{"formula": "Mo24ZnSi7", "sg": "Im-3", "xc": "DFT (r2SCAN)", "rigidity modulus [GPa]": 141, "modulus of elasticity [GPa]": 359}
{"formula": "Dy2Pt9Ge3", "sg": "C2/c", "xc": "DFT (r2SCAN)", "atomic volume [Å3/atom]": 16.7}
{"formula": "CrNi₈Zn₇O₁₆", "sg": "#12", "xc": "r2SCAN+U", "maximum magnetic moment on an individual atom [μB]": 3.12, "volume magnetization μ_0M [T]": 0.00, "energy by which FM order is favored over the best competing order [meV per magnetic atom]": -18}
{"formula": "Ti3Cd", "sg": "Pm-3m", "case": "(111) surface", "xc": "r2SCAN+rVV10", "work function [eV]": 4.48}